compound; system; functional; remark; ΔE_ads (negative means binding) [eV]
SF6/α-cristobalite SiO2(101) with 4.9 Si–CH3 nm⁻²; coverage 0.61 × 10¹⁴ cm⁻², molecular state; RPBE-D3//r2SCAN+rVV10; not checked against measurements; -0.19
Ga(NMe2)3 adsorbed on hydroxylated α-Al2O3(0001), with 15.3 bridging OH per nm²; coverage 0.73 × 10¹⁴ cm⁻², molecular state; r2SCAN+rVV10; "not checked against measurements; counts from the monomer, though the vapour can be largely dimers"; -1.61
MoO2Cl2 adsorbed on Si(100)-(2×1), with one H on each dimer atom; coverage 0.85 per nm², intact; r2SCAN+rVV10; "not checked against measurements; at best metastable, as a reacted form is lower in r2SCAN+rVV10"; -0.44
dicobalt hexacarbonyl tert-butylacetylene adsorbed on hydroxylated monoclinic HfO2(-111), with 2.3 terminal OH and 2.3 bridging OH per nm²; coverage 0.76 × 10¹⁴ cm⁻², molecular state; r2SCAN+rVV10; not checked against measurements; -1.26